1. Si2Cl6* → 2 SiCl3* on the Si-terminated TiSi(210) surface (b < c < a): rev-vdW-DF2 (remark: DFT didn't follow the whole path) breaking Si–Si bond length in the transition state 2.74 Å, modulus of the imaginary harmonic frequency of the transition structure on a rigid slab 68 cm-1, net adsorbate charge at the transition state from Bader analysis -1.00 e, zero-point energy contribution to the forward activation barrier -0.05 eV
2. reaction Si2H6* → 2 SiH3* on Si-terminated C54-TiSi2(111) precovered with 3.7 N(CH3)2 per nm², lateral cell area: 1.36 nm²: rev-vdW-DF2 (remark: the layer rearranges into a higher form than its reference, and a lower one may exist) breaking Si–Si bond length in the transition state 3.05 Å, modulus of the imaginary harmonic frequency of the transition structure on a rigid slab 358 cm-1, net adsorbate charge at the transition state from Bader analysis -0.40 e, zero-point energy contribution to the forward activation barrier -0.04 eV
3. the reaction SiH3SiH* → SiH3* + SiH* on Si-terminated Mo5Si3(110): rev-vdW-DF2 (remark: the saddle is mainly another motion than the bond's breaking) breaking Si–Si bond length in the transition state 3.08 Å, modulus of the imaginary harmonic frequency of the transition structure on a rigid slab 238 cm-1, net adsorbate charge at the transition state from Bader analysis -0.26 e, zero-point energy contribution to the forward activation barrier -0.04 eV
4. reaction SiH3SiH2* → SiH3* + SiH2* on Si-terminated PtSi(011) (axes b < a < c): rev-vdW-DF2 breaking Si–Si bond length in the transition state 2.64 Å, modulus of the imaginary harmonic frequency of the transition structure on a rigid slab 118 cm-1, net adsorbate charge at the transition state from Bader analysis 0.41 e, zero-point energy contribution to the forward activation barrier -0.04 eV
5. scission of surface-bound SiH3SiHSiH3 into surface-bound SiH3SiH and SiH3 on the Ni/Si termination of NiSi(111): rev-vdW-DF2 (remark: an earlier saddle may be higher) breaking Si–Si bond length in the transition state 3.07 Å, modulus of the imaginary harmonic frequency of the transition structure on a rigid slab 36 cm-1, net adsorbate charge at the transition state from Bader analysis 0.27 e, zero-point energy contribution to the forward activation barrier -0.04 eV
6. dissociation of adsorbed SiSiSi into adsorbed Si2 and Si on Rh(211): rev-vdW-DF2 (remark: the barrier may be too low, as DFT didn't follow the whole path) breaking Si–Si bond length in the transition state 3.66 Å, modulus of the imaginary harmonic frequency of the transition structure on a rigid slab 100 cm-1, net adsorbate charge at the transition state from Bader analysis 1.93 e, zero-point energy contribution to the forward activation barrier -0.01 eV